According to r2SCAN meta-GGA, a substitutional Pd impurity in face-centered cubic Au (remark: the same calculation in PBEsol missed its lab check) has a trace of the relaxation volume tensor of -2.8 Å³, a slope of the defect formation energy versus biaxial strain in the (111) plane (tensile positive) of 15 meV/% and a strain coefficient of the formation energy for uniaxial stress along [100], tension positive of 2 meV/%.
According to RPBE ΔSCF on r²SCAN+rVV10 geometries, a C atom (in C5H7O; bonded to 3 H and C; one of 2 alike) of reacted acetylacetone (enol) (split into C5H7O (on Ta) and OH (on Ta)) on distorted, bare (100) slab of cubic TaN (coverage 0.65 per nm²) (remark: its lab check passed, but had no case like this; the thin slab distorts; the surface is metastable, as it has a lower form; the slab is probably too thin, so it may be 0.4 eV off; other products may be lower) has an EB(C 1s) (EF = 0, calibrated to one experimental line) of 284.75 eV.
According to HSE06-D3//r²SCAN+rVV10, SiMe3(NMe2) adsorbed on bare hexagonal La2O3(0001) (coverage 0.83 per nm², intact) (remark: not checked against measurements) has an adsorption energy (negative if bound) of -1.20 eV.
According to r²SCAN-D4//ωB97X-D3(BJ), the gas-phase dissociative ionization e⁻ + AlMe(NMe3) → AlMe + NMe3⁺ + 2 e⁻ (remark: not checked against measurements) has a thermodynamic energy threshold E_thr at 0 K of 8.07 eV.
At the DFT (PBEsol) level, B1-phase Zn0.67Mg0.33O with Y occupying 4.17% of the cation sites and 2.08% of the cation sites vacant for charge compensation (stress-free, one quasi-random Zn29Mg16Y2O48 cell) (remark: not checked against measurements) shows a lattice constant a of 4.277 angstrom.
At the r²SCAN on HSE06 geometries level, a defect pair of a missing N atom and N-site P in alpha-GaN (charge 0, spin 1/2, about Cs symmetry, nucleus: Ga with 2 N at 1.96 Å, 1 P at 2.26 Å and 1 Ga at 2.65 Å, 3.15 Å from the atom with the most spin) (remark: the isotropic part lacks core polarization; in a test radical the isotropic part was over 25% off the all-electron value) shows an isotropic hf interaction constant a of ⁶⁹Ga of 1005 MHz and a b(⁶⁹Ga) (axial hf term, A∥ = a + 2b) of 34.2 MHz.
At the PBEsol on HSE06 geometries level, the model's 17 Si atoms bonded to three Si and one O in the Si in a stack of SiO2 on Si(111) (model 2) (remark: atoms' shifts narrowly missed their lab check; one small model of the interface; the frozen core made Si's shifts 12% too large in test molecules) shows a mean Si 2p chemical shift (initial state) from the average binding energy in the bulk-like Si region of 0.50 eV, a lowest initial-state Si 2p BE shift with respect to the average line position in the Si interior of 0.21 eV and a maximum initial-state Si 2p core-level shift relative to the mean line inside the Si of 0.74 eV.
According to RPBE//rev-vdW-DF2, surface-bound C2 on silicon-terminated CoSi2(111) (remark: the same calculation in rev-vdW-DF2 missed its lab check) has a reaction energy of formation from gaseous CH4 and gaseous H2 of 4.62 eV.